C on Si's site next to O on N's site in beta-Si3N4 (P63/m) (charge -2, C1 symmetry) was studied in DFT-r2SCAN, where its interatomic distance d_O–Si from the defect O, averaged over 2 adjacent Si atoms equals 1.615 Å, its interatomic distance d_C–N from the defect C, averaged over 2 adjacent N atoms equals 1.463 Å and its total spin magnetic moment equals 1 μ_B.
An N atom (in C6H18N3Zr; bonded to 2 C and Zr; one of 3 alike) of the adsorbed product of the step Si-H* + Zr(NMe2)4 → Si-Zr(NMe2)3* + HNMe2 on Si(100)-(2×1), with one H on each dimer atom (coverage 0.85 per nm²) was studied in r2SCAN+rVV10 (remark: the product may have lower forms), where its minimum N–C bond length equals 1.44 Å, its maximum N–C bond length equals 1.45 Å, its bond distance R(N–Zr) equals 2.03 Å and its z − z(top heavy atom of the adsorbate-free surface) equals 3.5 Å.
Within scalar-relativistic PBE0, an isolated Ne⁰–Re⁰ atom pair (lowest state found, referenced to the free atoms) (remark: not checked against measurements; lacks spin-orbit coupling, which matters here) is found to have an interaction energy at a separation of 2.6 Å of 0.308 eV, an interaction energy at a separation of 2.8 Å of 0.171 eV, an interaction energy at a separation of 3 Å of 0.091 eV and an interaction energy at a separation of 3.25 Å of 0.038 eV.
An O atom (bonded to 2 Ga and 1 Zn; 3.49 Å from the defect) at interstitial H (charge -1; as a hydroxyl; nearest metals Ga at 2.4 Å, Zn at 2.6 Å, In at 2.8 Å, In at 2.9 Å and Ga at 3.2 Å) in In-Ga-Zn oxide (amorphous, 1:4:1 metal atomic ratio) was studied in DFT-r2SCAN (remark: such values missed their lab check; a learned potential made the glass; metals trap two of the electrons, and in HSE06 such forms are almost never as stable as charge +1), where its ¹⁷O quadrupole coupling constant (C_Q) equals 6.35 MHz and its electric field gradient asymmetry parameter equals 0.69.
interstitial C at the coincidence interface of C54 TiSi2(001) with bcc Ta(110) (1 solute atom per 1.18 nm², 6:15 surface cell match, 10.7° rotation, Ta strained by 1.6% and 0.2%, a < b < c setting) was studied in RPBE (remark: the same calculation in r2SCAN missed its lab check; an idealized interface, with no sites tried inside the Ta; the conductor would break within itself first), where its change in ideal work of separation per segregant atom, Rice-Wang thermodynamic model, segregant on the TiSi2 fracture surface (negative if embrittling) equals 0.95 eV.
Within r2SCAN+rVV10, the reaction MoOF4 → MoF4* + O* at a full inhibitor layer of butanethiol (bound by BuSH → C4H9* + S* + ½ H2; 2.7 per nm²) on clean W(110) (1.48 nm² of surface per supercell) (remark: not checked against measurements; an unconfirmed saddle; the inhibitors move aside, over an unknown barrier) is found to have a transition-state energy relative to the separated reactants of -2.20 eV, an activation barrier relative to the adsorbed state of 0.67 eV and a shift of the transition-state energy by the inhibitor, inhibited less uninhibited surface, each at its best site of 2.07 eV.
C adlayer on the Ni(111) surface (slab area 0.85 × 10⁻¹⁴ cm² per cell) was studied in rev-vdW-DF2 (remark: not checked against measurements; the surface itself rearranges; at best metastable in rev-vdW-DF2; may be far too high, as forms that rebuild the surface were set aside), where its ΔEf per adsorbate at 11.8 nm^-2 vs. CH4(g) and H2(g), mean equals 1.68 eV.
SrPdIn4 (Cmcm) (r2SCAN cell and atomic positions, with b > c > a) was studied in DFT-HSE06, where its Sharvin conductance per unit area through the (111) plane equals 0.490 ×10¹⁵ S/m².
Within DFT-r2SCAN, an O atom (bonded to 2 In and 1 Zn; 3.20 Å from the defect) at interstitial H (charge +1; as a hydroxyl; nearest metals In at 2.5 Å, In at 2.7 Å, In at 2.7 Å, Ga at 2.7 Å and Ga at 2.8 Å) in non-crystalline InGaZnO4 (remark: such values missed their lab check; a learned potential made the glass) is found to have a ¹⁷O quadrupole coupling constant (C_Q) of 6.14 MHz and an electric field gradient asymmetry parameter of 0.17.
Within binary-encounter-Bethe (BEB) theory on Hartree-Fock orbitals with an ωB97M-V threshold, gaseous MoCp2(OMe) (name: bis(cyclopentadienyl)(methoxo)molybdenum) (remark: not checked against measurements; Hartree-Fock's electronic state may differ from DFT's) is found to have a maximum total electron-impact ionization cross section of 31.2 Å² and a peak position of the electron-impact ionization cross section of 75 eV.
polar orthorhombic (Pca21) ZrO2 with In on 6.25% of the cation sites and Nb on 6.25% of the cation sites (stress-free, one quasi-random Zr28In2Nb2O64 cell, lowest unconstrained path found for polarization reversal in 32 formula units) was studied in HSE06 on r2SCAN+rVV10 geometries, where its calculated Eg (at the transition state) equals 4.80 eV.
Within r2SCAN on HSE06 geometries, a H–H defect pair (H_i–H_i) in monoclinic HfO2 (charge +1, spin 1/2, about C1 symmetry, nucleus: Hf with 7 O at 2.06 to 2.25 Å, 3.2 Å from the atom with the most spin) (remark: hardly checked against measurements for such a metal; this charge is never the stable one; the orbital term is left out, and may be large; the isotropic part lacks core polarization) is found to have a ¹⁷⁷Hf isotropic hyperfine parameter a_iso of -25.3 MHz and a dipolar ¹⁷⁷Hf hyperfine coupling constant T (A∥ = a_iso + 2T) of 4.70 MHz.
A Ga atom (bonded to 5 O at 1.84 to 2.06 Å) in a-InGaO (In:Ga = 1:1) (pristine structure from quench run 2) was studied in r2SCAN with semicore states (remark: such values missed their lab check; a learned potential made the glass), where its C_Q(⁷¹Ga) equals 26.3 MHz.
Within harmonic transition-state theory on optB88-vdW//rev-vdW-DF2, the reaction Al(N(CH3)2)(Cp)* → Al(N(CH3)2)* + (Cp)* on Al-terminated γ-TiAl(110) (remark: the same calculation in rev-vdW-DF2 missed its lab check on barriers) is found to have a log10 kf(200 °C) in s⁻¹ of 5.1, a log10 kf(300 °C) in s⁻¹ of 6.6, a log10 kf(400 °C) in s⁻¹ of 7.7 and a log10 of the reverse rate constant in s⁻¹ at 300 °C, per site at unit coverages of 12.2.
Within r2SCAN-D4//PBE0-D3(BJ), the gas-phase reaction BMe3(CO) → BMe3 + CO (remark: this method missed its lab check) is found to have a bond dissociation enthalpy (BDE) at 298 K of 35.4 kJ mol⁻¹.
Within rev-vdW-DF2, Ti(N(CH3)2)2(HCl)(NH) adsorbed on N/Ti-terminated TiN(100) is found to have a Cl-H bond length of the adsorbed species of 1.31 Å.